First-principles data

Calculations on a neutral Ti vacancy (next to 3 C and 3 N) in Ti2CN (R-3m) (32-atom cell, from the pure elements) with PET-MAD-S 1.6 (machine-learned potential) yield a defect formation energy of 6.1 eV.
Calculations on a 2D slab of monoclinic Ga2In2SSe3 (Cm) (1L) with PBE+D3 yield an electron effective mass m* of 0.17 m0.
With GGA-PBE, we obtain for the (010) facet of orthorhombic NbW (Cmmm) (slab thickness = 4.5 Å) an electronic density of states near the Fermi level (within about 0.2 eV) of 1.176 states/eV per atom.
Calculations on the (11-20) facet of rhombohedral K4P2Zn (R-3m) (slab thickness = 13.9 Å) with HSE06@PBE yield an ionization potential (IP) of 3.2 eV.
With PBE+D3(BJ), we obtain for monoclinic PtS4Sn (P2/m) an electron effective mass m* of 0.48 m0.
With GGA-PBEsol, we obtain for the neutral H interstitial in hcp Pd (P63/mmc) (36-atom simulation cell) a maximum displacement of a host atom from its unrelaxed position of 0.026 Å.
Calculations on the (010) facet of orthorhombic SSn (Pnma) (slab thickness = 10.0 Å) with GGA-PBEsol yield a mean nearest-neighbour (NN) spacing of 2.545 Å, a geometric slab thickness excluding atomic radii of 7.701 Å and a shortest nearest-neighbor distance of 2.469 Å.
With GGA-PBE, we obtain for a neutral Cu interstitial in MgZnO2 (Cm) (32-atom cell) a maximum displacement of a host atom from its unrelaxed position of 0.652 Å.
With PBE+D3(BJ), we obtain for neutral antisite As on the Ge sublattice (site 1 of 2) in a sheet of AsGeSe (24-atom simulation cell) (remark: doubtful) a M_tot per cell of 1 Bohr magnetons.
With r²SCAN, we obtain for a neutral O interstitial in LiCr3O8 (Pnnm) (48-atom cell, from the pure elements) (remark: not the ground state) a defect formation energy of 1.6 eV.
Calculations on the (100) facet of monoclinic AlPb (C2/m) (slab thickness = 10.6 Å) with BLYP (remark: doubtful: it includes the strain energy of another functional's geometry) yield a γ_surf of 0.1 J m⁻².
With GGA-PBEsol, we obtain for the (10-11) facet of rhombohedral O3Sc2 (R-3c) (slab thickness = 6.6 Å) a γ_surf of 1.0 J m⁻².
Calculations on Sb substituting for Hf in HfSnO4 (I41/amd) (1 in 4) with PW91+U (remark: doubtful) yield a M_tot per cell of 0.104 Bohr magnetons and a max. atomic spin moment ms of 0.027 Bohr magnetons.
With GGA-PBEsol, we obtain for a neutral Se-site vacancy in trigonal Cd4SeTe3 (P3m1) (32-atom simulation cell) an average outward movement of the atoms coordinating the defect site of -0.195 Å and a maximum displacement of a host atom from its unrelaxed position of 1.009 Å.
With PBE+D3(BJ), we obtain for monoclinic GeN4SiZn2 (P21) a calculated bandgap of 2.2 eV.
With GGA-PBE, we obtain for the (010) facet of orthorhombic CuPtSn2 (Pnnm) (slab thickness = 14.3 Å) an electronic density of states near the Fermi level (within about 0.2 eV) of 0.514 states/eV per atom.
Calculations on Sr on the K site in cubic KNaSe (F-43m) (25% Sr-doped) with SCAN (remark: doubtful) yield a M_tot per cell of 0.481 Bohr magnetons and a max. atomic spin moment ms of 0.016 Bohr magnetons.
Calculations on the (010) facet of monoclinic Al4As5Ga (Cm) (slab thickness = 4.0 Å) with MACE-MPA-0 (machine-learned potential) yield a γ_surf of 0.6 J m⁻².
Calculations on monoclinic SSe3W2 (Cm) with HSE06@PBE yield a calculated bandgap of 1.3 eV.
With r²SCAN, we obtain for orthorhombic N2TiW (Imm2) an electronic density of states near the Fermi level (within about 0.4 eV) of 0.068 states/eV per atom.
With SCAN, we obtain for Te on the P site (9-fold site) in hexagonal Co6LiP4 (P-6m2) (12.5% Te-doped) an electronic density of states near the Fermi level (within about 0.4 eV) of 0.559 states/eV per atom.
With r2SCAN+D3(BJ)-ATM, we obtain for orthorhombic MgS5Zn4 (Imm2) a cell volume per atom of 20 A^3/atom.
With DFT-LDA, we obtain for Sc3AlN4 (R-3m) a calculated energy of the lowest unoccupied state relative to the highest occupied state of 0.083 eV.
Calculations on a slab cut parallel to the (100) plane of AlCu (approx. thickness 11 Å, Ti instead of the outermost Al) with r²SCAN yield an electronic density of states near the Fermi level (within about 0.2 eV) of 0.392 states/eV per atom, an electron spin polarization in an energy window around EF of 7.78 % and a max. atomic spin moment ms of 1.337 Bohr magnetons.